| Compound | Symmetry | Case | Method | Result |
|---|---|---|---|---|
| Lu₂Mo₄O₁₅ | P2₁/c | - | AMSET without the carriers' screening of phonons (r2SCAN's bands fitted to HSE06's, with spin-orbit coupling) | mobility of electrons at 900 K by AMSET 0.0 cm²/(V s); peak power factor with electrons at 900 K by AMSET 0.1 μW/(cm K²); Seebeck coefficient with 10¹⁹ electrons per cm³ at 900 K by AMSET -512 μV/K; peak figure of merit with electrons at 900 K for an assumed lattice 0.01; mobility of electrons at 900 K by AMSET along the second-best axis 0.0 cm²/(V s); rate at which polar phonons scatter electrons in the pure crystal at 900 K 1424.4 per ps |
| HfTaW3C2 | I4mm | - | r²SCAN | density 16.12 g/cm³; energy above competing phases 135 meV/atom; cohesive energy 8.03 eV/atom; states at Fermi level 0.52 per eV per atom |
| In3O3F2 | C2/m | gap: G0W0, wavelength: 589, thickness: 500 | r²SCAN | computed Kane energy of the transition across the least direct gap 0.95 eV |
| LiSr₂AlSn₂ | Ibam | - | GGA-PBEsol | volume 27.4 Å³ per atom |
| LiSrS | P4/nmm | - | r²SCAN | energy of formation -1.55 eV per atom |
| Ta3Ru | Fm-3m | (331) surface | r²SCAN | surface energy 2.99 J/m² |
| YGeSbTe₄ | P2₁/m | - | r²SCAN | volume 33.3 Å³ per atom |
| HfGeTe | P4/nmm | - | r²SCAN | bulk modulus 40 GPa |